First-principles data

crystal, functional, result
"Sn_Si defect at film site 13 of Si/a-Ti0.62Si0.38 interface sample 1 (coordination environment: 8 Ti, 2 Si)", "PET-MAD (a learned potential, unrelaxed)", bulk-to-site segregation energy -0.0588 eV
"Ga substituting for Ge in plane 2 at the interface of amorphous Ti0.33(Si,Ge)0.67 on Si0.5Ge0.5 (site 4, with 1 Ti, 3 Ge and 1 Si neighbors, sample 4)", "r2SCAN (VASP, relaxed)", bulk-to-site segregation energy -0.873 eV; ΔSBH for electrons 0.256 eV; ΔV (doped − undoped) -0.947 Å3
carbon replacing silicon at site 3 (surrounded by 2 Y and 3 Si) in atomic plane 1 of sample 2 of an amorphous Y0.33Si0.67 contact on silicon, "r2SCAN (VASP, relaxed)", bulk-to-site segregation energy -0.153 eV; ΔSBH for electrons -0.195 eV; ΔV (doped − undoped) -12.0 Å3
"Sb for Si in plane 1 (site 2, with 2 Ti and 4 Si as neighbours) at a contact of amorphous Ti0.50Si0.50 on Si, sample 19", "PET-MAD (a learned potential, unrelaxed)", bulk-to-site segregation energy -0.239 eV
"Ga_Si defect at film site 1 of Si/a-Ti0.50Si0.50 interface sample 6 (coordination environment: 2 Ti, 4 Si)", "PET-MAD (a learned potential, unrelaxed)", bulk-to-site segregation energy -0.171 eV
"Se_Si defect at film site 10 of Si/a-Ti0.50Si0.50 interface sample 6 (coordination environment: 4 Ti, 4 Si)", "PET-MAD (a learned potential, unrelaxed)", bulk-to-site segregation energy -0.95 eV
"In for Si in plane 3 (site 1, with 4 Si as neighbours) at a contact of amorphous Ti0.50Si0.50 on Si, sample 3", "r2SCAN (VASP, relaxed)", bulk-to-site segregation energy -1.21 eV; ΔSBH for electrons 0.313 eV; ΔV (doped − undoped) 9.13 Å3
"tin impurity occupying silicon site 1 in plane 3, surrounded by 4 Si, at an amorphous Ni0.50Si0.50 contact on silicon (sample 3)", "PET-MAD (a learned potential, unrelaxed)", bulk-to-site segregation energy 0.179 eV
"interstitial P in the amorphous film of an a-Ti0.50(Si,Ge)0.50/Si0.5Ge0.5 contact (site 1, 1 Ti, 2 Ge and 4 Si neighbors, sample 14)", HSE06 with spin–orbit coupling, bulk-to-site segregation energy 0.8 eV; ΔSBH for electrons 0.0143 eV
"As substituting for Si on the film side of the a-Ti0.50(Si,Ge)0.50/Si0.5Ge0.5 contact (site 2, coordinated to 1 Ti, 2 Ge and 2 Si, sample 15)", "PET-MAD (a learned potential, unrelaxed)", bulk-to-site segregation energy -0.262 eV
"indium impurity occupying silicon site 1 in plane 2, surrounded by 4 Si, at an amorphous Mo0.33Si0.67 contact on silicon (sample 1)", HSE06 with spin–orbit coupling, bulk-to-site segregation energy -0.915 eV; ΔSBH for electrons 0.303 eV
"S for Si in the film (site 15, with 6 Ti and 2 Si as neighbours) at a contact of amorphous Ti0.50Si0.50 on Si, wide sample 8", "r2SCAN (VASP, relaxed)", bulk-to-site segregation energy -1.84 eV; ΔSBH for electrons 0.0169 eV; ΔV (doped − undoped) 3.61 Å3
"antimony impurity occupying silicon site 1 in plane 3, surrounded by 4 Si, at an amorphous Ni0.50Si0.50 contact on silicon (sample 3)", HSE06 with spin–orbit coupling, bulk-to-site segregation energy -0.724 eV; ΔSBH for electrons -0.945 eV
phosphorus replacing silicon at site 1 (surrounded by 2 Pt and 2 Si) in atomic plane 1 of sample 3 of an amorphous Pt0.50Si0.50 contact on silicon, "PET-MAD (a learned potential, unrelaxed)", bulk-to-site segregation energy -0.447 eV
"Se for Si in the film (site 19, with 7 Ti, 1 Ge and 1 Si as neighbours) at a contact of amorphous Ti0.50(Si,Ge)0.50 on Si0.5Ge0.5, wide sample 2", HSE06 with spin–orbit coupling, bulk-to-site segregation energy -1.93 eV; ΔSBH for electrons -0.0104 eV
"B_Si defect at film site 11 of Si/a-Ti0.50Si0.50 interface sample 7 (coordination environment: 7 Ti, 2 Si)", "PET-MAD (a learned potential, unrelaxed)", bulk-to-site segregation energy -0.674 eV
"Al for Ge in plane 3 (site 4, with 1 Ti, 1 Ge and 3 Si as neighbours) at a contact of amorphous Ti0.33(Si,Ge)0.67 on Si0.5Ge0.5, sample 4", "r2SCAN (VASP, relaxed)", bulk-to-site segregation energy -0.544 eV; ΔSBH for electrons 0.501 eV; ΔV (doped − undoped) 1.37 Å3
"substitutional B on Ge site 6 (3 Ti, 1 Ge and 2 Si neighbors) in the amorphous Ti0.33(Si,Ge)0.67 contact film on Si0.5Ge0.5 (sample 3)", "PET-MAD (a learned potential, unrelaxed)", bulk-to-site segregation energy -0.187 eV
"P for Si in plane 4 (site 1, with 4 Si as neighbours) at a contact of amorphous Zr0.50Si0.50 on Si, sample 2", "PET-MAD (a learned potential, unrelaxed)", bulk-to-site segregation energy -0.0893 eV
"antimony impurity occupying silicon site 1 in plane 4, surrounded by 4 Si, at an amorphous Mo0.33Si0.67 contact on silicon (sample 2)", "r2SCAN (VASP, relaxed)", bulk-to-site segregation energy -0.457 eV; ΔSBH for electrons -0.751 eV; ΔV (doped − undoped) 8.89 Å3
"Se for Si in plane 1 (site 1, with 1 Co and 3 Si as neighbours) at a contact of amorphous Co0.50Si0.50 on Si, sample 2", "PET-MAD (a learned potential, unrelaxed)", bulk-to-site segregation energy -1.12 eV
"P for Si in plane 3 (site 3, with 4 Si as neighbours) at a contact of amorphous Co0.50Si0.50 on Si, sample 2", "r2SCAN (VASP, relaxed)", bulk-to-site segregation energy -0.635 eV; ΔSBH for electrons -0.592 eV; ΔV (doped − undoped) 0.0846 Å3
"P-on-Si defect in atomic layer 5 (site 3, next to 4 Si atoms) of the Si/amorphous Ti0.50Si0.50 junction, wide sample 3", "r2SCAN (VASP, relaxed)", bulk-to-site segregation energy -0.279 eV; ΔSBH for electrons -0.290 eV; ΔV (doped − undoped) -2.86 Å3
"In_Si point defect in layer 1 of Si0.5Ge0.5/a-Ti0.50(Si,Ge)0.50 interface sample 17 (site 1, coordination environment: 1 Ti, 1 Ge, 3 Si)", "r2SCAN (VASP, relaxed)", bulk-to-site segregation energy -0.79 eV; ΔSBH for electrons 0.168 eV; ΔV (doped − undoped) 8.64 Å3